cubic LaB6(111)/trigonal SnS2(0001) / r2SCAN+rVV10 (remark: this method failed a lab check: work of separation) / interface separation energy: 0.55 J/m^2
F-43m GaP(100) on I-42d ZnSiAs2(100), fit 2 / r2SCAN+rVV10 with dielectric-dependent hybrid r2SCAN band edges (remark: not checked against measurements) / band offset VBM(film) − VBM(substrate): -0.39 eV / band offset CBM(film) − CBM(substrate): 0.15 eV
Ag(111) bonded to C49-type HfSi2(101) / r2SCAN+rVV10 / work of interfacial separation per unit area: 2.08 J/m^2 / interfacial work of adhesion (bounded above by 2γ of the metal): 2.08 J/m^2 / contact angle: 47 ° / interface distance d_int: 1.93 Å
orthorhombic BaI2(100) covered by cubic ZrO2(110) / r2SCAN+rVV10 with HSE06 band edges / band offset VBM(film) − VBM(substrate): -0.05 eV / band offset CBM(film) − CBM(substrate): 1.05 eV
TiCu2Al on AlN(000-1) / r2SCAN with HSE06 band edges (remark: this method failed its lab check) / n-type barrier height: 3.03 eV / p-type barrier height: 2.57 eV
crystalline Nb3MoC4–Al2O3 interface, with 2 O/nm² at the interface / r2SCAN meta-GGA (remark: a learned potential made the glass) / work function of the separated electrode: 5.551 eV / work of adhesion Wad for rigid separation: 2.071 J/m^2
C15 PrMg2(110)/monoclinic Cu2SiS3(010) / r2SCAN+rVV10 (remark: this method failed a lab check: work of separation) / interface separation energy: 2.06 J/m^2
crystalline NbRu–HfO2 interface, with 7 O/nm² at the interface / r2SCAN meta-GGA (remark: a learned potential made the glass) / work function of the separated electrode: 4.812 eV / work of adhesion Wad for rigid separation: 2.592 J/m^2
Cu(111) bonded to ζ-Fe2N-type Mo2C(101) / r2SCAN+rVV10 / interface distance d_int: 1.69 Å
Nb(110)–monolayer PtTe2 interface / r2SCAN+rVV10 with HSE06 band edges (remark: the sheet didn't stay whole; this method failed a lab check: a barrier's change between two contacts, against spectra) / n-type barrier height: 1.035 eV / p-type barrier height: -0.384 eV
Sr(001) bonded to C(111) (diamond type) / r2SCAN+rVV10 / interface distance d_int: 2.33 Å
substitutional Pt on the Ti site at the C49-TiSi2(021)/Si(110) interface, 2D concentration of 1.19×10¹⁴ atoms per cm² / HSE06 hybrid DFT (remark: another sort of site lies lower; a nearly equal site gives another shift; the contact is strongly strained; an idealized interface; the same calculation in r2SCAN failed its lab check) / energy with respect to the main interfacial site when replacing Si in the first atomic layer of silicon: -0.43 eV / energy relative to the main interface site for substitution of Ti in the 3rd atomic layer of C49-TiSi2: 0.00 eV / energy cost of moving the impurity from the main interface site to a substitutional Ti site in the bulk of C49-TiSi2: 1.84 eV